Task: estimate the binary-encounter-Bethe (BEB) theory on G0W0 levels//ωB97X-D3(BJ) result for gaseous Al(vinyl) (name: vinylaluminium) (remark: not checked against measurements).
Answer: total electron ionization cross section at 10 eV 0.636 Å², total electron ionization cross section at 12 eV 1.47 Å², total electron ionization cross section at 15 eV 2.93 Å², total electron ionization cross section at 20 eV 5.06 Å², total electron ionization cross section at 30 eV 7.65 Å² and total electron ionization cross section at 50 eV 9.18 Å²

Task: estimate the HSE06 on r2SCAN geometries result for a Zn atom (bonded to 4 O; 3.99 Å from the defect) at an O vacancy (charge 0; the missing O was bonded to 2 Ga and 1 Zn; nearest metals Zn at 1.5 Å, Ga at 1.9 Å, Ga at 2.4 Å, Zn at 3.2 Å and Zn at 3.4 Å) in amorphous Ga-Zn mixed oxide with a molar Ga-to-Zn ratio of 1:2 (remark: such values missed their lab check; a learned potential made the glass).
Answer: ⁶⁷Zn NMR quadrupolar coupling parameter C_Q 27.3 MHz

Task: estimate the r2SCAN molecular dynamics result for the recoil ejection of Cl from the surface of Cl-modified MgO(100) (O → 2 Cl, 0.7 per nm²), initially bare (kick along the outward normal to the Cl atom, which has 2 Cl-Mg bonds to the surface and is outermost, 1.41 nm² cell at 0 K, one trajectory after a recoil of 5.393 eV).
Answer: pull-back force on Cl at 9.72 fs 1.24 eV/Å, pull-back force on Cl at 20.41 fs 1.17 eV/Å, pull-back force on Cl at 29.93 fs 0.88 eV/Å and pull-back force on Cl at 42.03 fs 0.59 eV/Å

Q: What does PBEsol on r2SCAN geometries give for substitutional Zn on the Ta site in amorphous Ta₅₀C₂₅N₂₅ (mean over sites) (remark: not checked against measurements; a learned potential made the glass)?
A: The E_sub (vs. bulk Zn and bulk Ta) is 2.20 eV.

Q: What does DFT (LDA) give for a CuInP₂Se₆ monolayer isostructural with monolayer CuInP₂S₆ (at +2% biaxial strain, relaxed from a polar start, dipole pointing up) (remark: not checked against measurements)?
A: The theoretical energy gap is 0.90 eV.

Task: estimate the r2SCAN+rVV10 result for the etch step (*Si)(*SiH)Si(OH)2 + H2O(g) + NH3(g) → (*SiH)Si(OH)3 + *SiH + NH3(g) (H2O breaking the Si-Si back bond, with NH3 as the proton's relay; once the site has reacted with 1 H2O) on Si(110), with one H on each top Si atom (1.25 nm² cell) (remark: this method missed its lab check on barriers; the saddle covers only part of the step).
Answer: energy barrier from the adsorbed reactants to the transition state 0.52 eV, TS energy relative to isolated reactants -0.51 eV and E(TS) − E(adsorbed products) 1.21 eV

Q: What does PW6B95-D3(BJ)//ωB97X-D3(BJ) give for the gas-phase protolysis Sc(Me-amd)3 + N2H4 → Sc(Me-amd)2(NH2NH) + HMe-amd (HMe-amd: N,N'-dimethylacetamidine, Me-amd: N,N'-dimethylacetamidinate) (remark: the same calculation in ωB97M-V missed its lab check on transition metals' reaction enthalpies)?
A: The enthalpy change of the reaction at 298 K is 51.9 kJ/mol.

Q: What does ωB97M-V/SMD//B3LYP-D4 give for hydrolytic Hf–N bond cleavage with H₃O⁺ in acidic aqueous solution (oxidised hafnium nitride surface modelled as a HfF₃-NH₂ cluster) (3 further explicit waters, etchant at 1 mol/L, hydrolysis) (remark: this method missed its lab check; the metal has fewer neighbors than in many solids, so may react far more easily than its film; the metal may hold too few waters; ωB97M-V's barriers on metals are below measured ones)?
A: The gas-phase electronic energy component of the Gibbs free energy of activation at 25 °C is 38.1 kJ/mol, the solvation part of ΔG_act (continuum model, T = 25 °C) is 10.3 kJ/mol, the ZPE contribution to ΔG‡ at 25 °C is -5.2 kJ/mol, the thermal enthalpy contribution to ΔG‡ at 25 °C is 0.2 kJ/mol and the −TΔ‡S (25 °C) is -0.2 kJ/mol.

Task: estimate the RPBE//rev-vdW-DF2 result for HCN* dissociation into CH* and N* on Si-terminated NbSi₂(101̄2) with 3.9 preadsorbed Cl atoms per nm² (1.53 nm² cell) (remark: the barrier may be far too high, as the path may not begin at the reactant's lowest pose).
Answer: ETS − EIS, with the adsorbed reactant as initial state 1.12 eV, activation energy of the reverse reaction from the separately adsorbed products 1.98 eV and TS energy shift, covered minus clean surface, gas-referenced 0.04 eV

Q: What does r2SCAN with a full core hole give for an O atom (neighbours Ga at 1.80 Å (which has 4 O), Ga at 1.85 Å (5 O), Ga at 1.93 Å (5 O)) in amorphous In-Ga mixed oxide with a molar In-to-Ga ratio of 1:5 (defect-free, quenched sample 1, 1 eV broadening, energy scale calibrated to ZnO's measured peak) (remark: such values missed their lab check; a learned potential made the glass)?
A: The O K-edge onset energy (σ = 0.25 Mb) is 533.11 eV, the O K-edge XAS centroid (528–548 eV) is 539.28 eV, the position of the 1st of 3 absorption peaks at the O K edge is 534.9 eV, the O K-edge XAS peak position (peak 2 of 3) is 537.2 eV and the O K-edge absorption peak energy (3rd of 3 peaks) is 538.5 eV.

Q: What does transition-state theory on HSE06-D3(BJ)//r2SCAN+rVV10 give for the etch step (*NH)(*O)SiF2 + HCl(g) → (*O)SiClF2···*NH2 (HCl adding across the Si-N back bond; once the site has reacted with 1 HF) on Si₂N₂O (amorphous, surface groups per nm²: 1.7 NH₂, 3.4 OH, 3.4 NH) (at the Si that starts bonded to F at 1.58, F at 1.60, O at 1.62 and N at 1.68 Å, 1.18 nm² cell) (remark: r2SCAN+rVV10 missed its lab check on barriers; a higher saddle may lie on the way; a proton is already shared or passed in the adsorbed state; its edge-sharing tetrahedra may be unusually reactive; one patch of a glass that a learned potential made; one site of one small amorphous model; other bonds change too; the saddle covers only a later part of the step; the surface is metastable, as it has a lower form)?
A: The log10 of the forward rate constant (s⁻¹) at 25 °C, starting from the adsorbed reactant is -1.4, the log10 of the forward rate constant (s⁻¹) at 250 °C, starting from the adsorbed reactant is 4.6 and the log10 of the forward rate constant (s⁻¹) at 600 °C, starting from the adsorbed reactant is 7.8.

Task: estimate the DFT (PBEsol) result for the band of the Ga-O stretch of OH bonded to Ga (mixed with the torsion of OH bonded to Ga; 10 modes per cell) on GaN(0001), with OH on three in four of the top Ga atoms and H2O on the rest (1.0 nm² cell) (remark: not checked against measurements; the slab has an unscreened polarization field; another conformer than in r2SCAN+rVV10).
Answer: infrared band strength per cell for out-of-plane polarisation 140 km/mol